compound; case; theory; remark; result
cyclo[CCH(O)CH2CH2CCHCH2CH2]* + O* → cyclo[CCH(O)CH2CH2CCHCH2CH]* + OH* on Rh(211); -; r2SCAN+rVV10//rev-vdW-DF2; "the same calculation in rev-vdW-DF2 missed its lab check; the slab's lower magnetic state isn't used"; reaction barrier referenced to the separately adsorbed reactants 1.66 eV
amorphous oxide with a metal composition of In:Ga:Zn = 1:1:4; "Zn atom (bonded to 4 O; 3.45 Å from the defect) at an O vacancy holding one H (charge -1; as H on metal; the missing O was bonded to 1 Ga and 3 Zn; nearest metals Ga at 1.7 Å, Zn at 2.0 Å, Zn at 2.5 Å, Zn at 2.6 Å and Zn at 3.3 Å)"; r2SCAN meta-GGA; "not checked against measurements; a learned potential made the glass; it may ionize in a larger cell; metals trap two of the electrons, and in HSE06 such forms are almost never as stable as charge +1; includes a lasting rearrangement of the glass; without the cell's charged background, about 0.2 eV higher per unit of positive charge; with the core hole its sign may differ"; "Zn 1s XPS binding energy shift (initial-state approximation) referenced to the mean of all Zn sites in the defect-free film -0.08 eV; initial-state contribution to the Zn 1s binding energy shift, referenced to the same atom with no defect present 0.10 eV"
gaseous Cu(acac)(PF3); acac: acetylacetonato; PBE0-D3(BJ); -; "dipole moment 1.42 D; highest occupied molecular orbital eigenvalue, ε_HOMO -6.66 eV; calculated H-L gap 5.47 eV; E_ZPVE 323.7 kJ/mol; standard absolute molar entropy, 298 K 515 J/(mol K); strongest IR band position (harmonic) 907 cm⁻¹"
wurtzite AlN with Sc on 25% of the cation sites, with the dopants confined to every second basal plane; stress-free, Al36Sc12N48 cell, single domain; HSE06 hybrid DFT; -; "elastic stiffness constant C11 333 GPa; elastic stiffness constant C12 139 GPa; elastic stiffness constant C13 127 GPa; elastic stiffness constant C33 268 GPa; elastic stiffness constant C44 98 GPa"
Si-O scission by HF(aq) + H3O⁺(aq) in Si(OH)3-OSn(OH)3 (Sn silicate cluster); 3 further explicit waters, etchant at 1 mol/L, its parts already together, associative path; LC-ωPBE-D3(BJ)/SMD//B3LYP-D4; "this method missed its lab check; the metal has fewer neighbors than in many solids, so may react far more easily than its film; the metal may hold too few waters; forms with a further bridge, which can be much lower, were left out"; "free energy of activation ΔG_act (25 °C, max. rise from reactants or any prior minimum) 46.5 kJ/mol; log10 of the Eyring rate constant per bond (s⁻¹) at 25 °C and 1 M preassociated etchant 4.6"
amorphous In-Ga-O with In:Ga = 1:2; "O vacancy (charge +1; the missing O was bonded to 1 In and 2 Ga; nearest metals In at 2.1 Å, Ga at 2.3 Å, Ga at 2.4 Å, In at 3.1 Å and Ga at 3.5 Å)"; HSE06 hybrid DFT; "not checked against measurements; a learned potential made the glass"; energy of charge state q minus the mean energy of states q−1 and q+1 (q is never stable when positive) 0.60 eV
antipolar o-ZrO2 (100) film (Pbca, freestanding, 6 cation layers thick); indexed on a 10.1 × 5.3 × 5.1 Å cell, with 1 × (O added as a peroxide) on each face per 27 Å² cell; r2SCAN+rVV10; not checked against measurements; "E_surf (mean of both faces, relative to the crystal and free O2 at 0 K) 2.1 J/m^2; energy with respect to the bulk monoclinic (P21/c) phase and isolated O2 at 0 K 618.7 meV per cation; relative energy of the parent bulk polymorph, referenced to bulk monoclinic P21/c 21.0 meV per cation; energy change on O2 uptake by the bare film to form peroxide, per oxygen atom added (negative if favored) 0.049 eV; abs(E_vac(top face) − E_vac(bottom face)) 0.00 eV; ionisation energy change ΔIE from the bare film (bulk band-edge reference, two-face average) 0.04 eV"
acid dissociation [Ni(C2O4)(H2O)4] ⇌ [Ni(C2O4)(OH)(H2O)3]⁻ + H⁺ in water; ligand, in any protonation state: oxalate; ωB97M-V/C-PCM//B3LYP-D4 with no outer waters and a literature proton hydration energy; the same calculation in ωB97M-V/SMD missed its lab check; acid dissociation exponent at 25 °C 12.7
dissociative electron ionisation of an isolated SiCl3(OCH2CF3) molecule into SiCl3⁺, neutral OCH2CF3 and 2 outgoing electrons; -; r2SCAN-D4//ωB97X-D3(BJ); not checked against measurements; Eth (thermochemical, 0 K) 12.64 eV
gas-phase dissociation Ru(CO)3(CNMe) → Ru(CO)3 + CNMe; CNMe: methyl isocyanide; r2SCAN-D4//ωB97X-D3(BJ); not checked against measurements; bond dissociation energy (BDE) at 0 K 2.14 eV
gaseous Ru(O)H⁻; triplet, anion of: hydridooxoruthenium; B2GP-PLYP-D3(BJ)//ωB97X-D3(BJ); "a ground state's spin is unsure; spin-contaminated"; ΔE_elec (quintet − triplet) 0.14 eV
amorphous SiO2 with 4.1 Si-CH3 per nm²; "reaction Hf(MeCp)2Me(OMe) → Hf(MeCp)2(OMe)* + Me* (opening one of the surface's Si-O bonds; Hf(MeCp)2Me(OMe) = methoxo(methyl)bis(methylcyclopentadienyl)hafnium), 1.45 nm² cell"; r2SCAN+rVV10; "one patch of a glass that a learned potential made; the slab may have a lower form"; "QTAIM charge of the reacting Si atom at the transition state 3.30 e; QTAIM charge of the reacting O atom at the transition state -1.68 e; QTAIM charge of the reacting Hf atom at the transition state 2.35 e; QTAIM charge of the reacting C atom at the transition state -0.59 e"
Zn and Ti co-doped wurtzite AlN (8.33% and 8.33% of cation sites, respectively); stress-free, one quasi-random Al40Zn4Ti4N48 cell; r2SCAN+rVV10; this method missed its lab check; kt² 8.2 %
gas-phase dissociative ionization e⁻ + MoCp2H2 → MoCpH2 + Cp⁺ + 2 e⁻; -; B2GP-PLYP-D3(BJ)//ωB97X-D3(BJ); not checked against measurements; Eth (thermochemical, 0 K) 13.66 eV
vanadium–technetium neutral-atom pair in isolation; lowest electronic state found, spin-unrestricted; scalar-relativistic MP2; "less sure, as one determinant describes the pair poorly; unlike r2SCAN's"; twice the total spin projection (2S_z) at 1.4 Å 2
SiHMe3 adsorbed on hydroxylated α-Al2O3(0001), with 15.3 bridging OH per nm²; coverage 0.73 per nm², intact; ωB97M-V//r2SCAN+rVV10; not checked against measurements; adsorption energy (negative if bound) -0.46 eV